Q: What does SevenNet-0 (machine-learned potential) give for Ge3Se5O in P1?
A: The E_f is -0.4 eV/atom.